1. LaScAl4 (C2/m), neutral Sc-on-La antisite, 36-atom cell: DFT (PBEsol) density of states within about 0.4 eV of the Fermi level 0.601 states/eV per atom
2. AlGaIn2Sc8 (Imm2, #44): r2SCAN+SOC density of states within about 0.4 eV of the Fermi level 1.069 states/eV per atom
3. As2S2Ti7 (Imm2, #44): rMS-RPBEl density of states within about 0.4 eV of the Fermi level 0.629 states/eV per atom
4. S3Sc4Se (Pm-3m, #221), neutral selenium vacancy, 32-atom simulation cell: rSCAN density of states within about 0.4 eV of the Fermi level 0.588 states/eV per atom
5. HfNiSiGe (Pm): hybrid DFT (HSE06) density of states within about 0.4 eV of the Fermi level 0.209 states/eV per atom, energy of mixing from HfNiSi2 and HfNiGe2 in the Cmcm structure 19.77 meV/atom
6. Ca3LaTe8Y3 (R-3m, #166), tungsten substituting for yttrium, 1 of 6 replaced: r2SCAN+SOC density of states within about 0.4 eV of the Fermi level 0.352 states/eV per atom
7. EuCoGe3 (I4mm), Al substituting for Ge (6-fold site), 1 in 15: DFT (PBEsol) density of states within about 0.4 eV of the Fermi level 1.452 states/eV per atom, spin polarisation near the Fermi level 72.43 %, net spin moment of the cell 33.39 μB, largest spin moment on one atom 6.644 μB
8. AgGeMg2Te4 (I-42m, #121), neutral magnesium interstitial, 32-atom simulation cell: DFT-LDA density of states within about 0.4 eV of the Fermi level 0.170 states/eV per atom